Compound  Space group  Case  Method  Remark  Result
Sn₃SSeTe  Imm2  -  GGA-PBEsol  -  formation energy -0.37 eV/atom
tetragonal Fe<sub>2</sub>Pt<sub>3</sub>Ni  P4/mmm  -  AM05  doubtful: it includes the strain energy of another functional's geometry  formation energy -0.16 eV/atom
rhombohedral CdTi<sub>2</sub>C  R-3m  -  GGA-PBEsol  -  DOS within ~0.4 eV of E<sub>F</sub> 0.526 states/eV per atom
Fe2Pt3Co  P4/mmm  -  PBEsol+DMFT  -  largest paramagnetic-state d-shell local moment at long times 2.666 μB; largest instantaneous d-shell magnetic moment 2.873 μB
triclinic Cd<sub>3</sub>Hg<sub>3</sub>S<sub>4</sub>Se<sub>2</sub>  P1  SL with (m, n) = (1, 1)  r2SCAN+rVV10  -  directional harmonic mean hole mass ⟨1/m<sub>h</sub>*⟩⁻¹ 0.111 mₑ; median optical transition energy E<sub>med</sub> 4.014 eV
orthorhombic Nb<sub>2</sub>SeS  Pmm2  SL with (m, n) = (1, 1)  PET-OMat-S (machine-learned potential)  -  formation energy -0.72 eV/atom
BaLiAgGa  P2/m  1 + 1 superlattice  r²SCAN  -  avg. distance from Li to its 6 NNs 2.732 angstrom; avg. distance from Ag to its 6 NNs 2.742 angstrom
tetragonal VCuAl  P4/nmm  -  optB86b-vdW  -  DOS within ~0.4 eV of E<sub>F</sub> 0.590 states/eV per atom